DFT results

We ran r2SCAN on La2MgZn2 [P4/mbm] and found that its electrons per atom (filled shells, La 5d) is 2.8, its band centre from the Fermi level (filled shells, La 5d) is -1.39 eV, its electrons per atom (filled shells, La 4f) is 0.1, its band centre from the Fermi level (filled shells, La 4f) is -0.88 eV, its electrons per atom (filled shells, Zn 3d) is 9.9 and its band centre from the Fermi level (filled shells, Zn 3d) is -7.27 eV. We ran r2SCAN on AgCa2 [P-62m] and found that its electrons per atom (filled shells, Ag 4d) is 9.9 and its band centre from the Fermi level (filled shells, Ag 4d) is -5.01 eV. We ran r2SCAN on Sc6AuO12 [R-3] and found that its electrons per atom (filled shells, Au 5d) is 8.1, its band centre from the Fermi level (filled shells, Au 5d) is -5.21 eV, its electrons per atom (filled shells, Sc 3d) is 1.2, its band centre from the Fermi level (filled shells, Sc 3d) is -2.41 eV, its electrons per atom (filled shells, O 2p) is 4.9 and its band centre from the Fermi level (filled shells, O 2p) is -2.00 eV. When Ba4Pu3MoO12 [P-1] is calculated with r²SCAN+U, the electrons per atom (filled shells, Ba 5p) is 5.9, the band centre from the valence band top (filled shells, Ba 5p) is -12.39 eV, the electrons per atom (filled shells, Pu 6d) is 1.5, the band centre from the valence band top (filled shells, Pu 6d) is -3.98 eV, the electrons per atom (filled shells, Pu 5f) is 4.8 and the band centre from the valence band top (filled shells, Pu 5f) is -1.58 eV. We ran r2SCAN on In3ZnRh3 [R-3m] and found that its electrons per atom (filled shells, In 5p) is 2.1 and its band centre from the Fermi level (filled shells, In 5p) is -3.86 eV. When RbTl2InCl6 [R-3] is calculated with r²SCAN+rVV10, the electrons per atom (filled shells, Rb 4p) is 6.0, the band centre from the valence band top (filled shells, Rb 4p) is -8.89 eV, the electrons per atom (filled shells, Tl 6s) is 1.9, the band centre from the valence band top (filled shells, Tl 6s) is -2.80 eV, the electrons per atom (filled shells, Tl 6p) is 0.7 and the electrons per atom (filled shells, In 5s) is 0.8. We ran r2SCAN on Pt4MnW [P4/mmm] and found that its electrons per atom (filled shells, W 5d) is 4.9, its band centre from the Fermi level (filled shells, W 5d) is -3.48 eV, its electrons per atom (filled shells, Mn 3d) is 5.5, its band centre from the Fermi level (filled shells, Mn 3d) is -3.16 eV, its electrons per atom (filled shells, Pt 5d) is 9.0 and its band centre from the Fermi level (filled shells, Pt 5d) is -3.68 eV. We ran r2SCAN on U3RhCs2O12 [R-3m] and found that its electrons per atom (filled shells, Cs 5p) is 5.9, its band centre from the valence band top (filled shells, Cs 5p) is -7.32 eV, its electrons per atom (filled shells, Rh 4d) is 6.8, its band centre from the valence band top (filled shells, Rh 4d) is -3.24 eV, its electrons per atom (filled shells, U 6d) is 1.7 and its band centre from the valence band top (filled shells, U 6d) is -3.86 eV.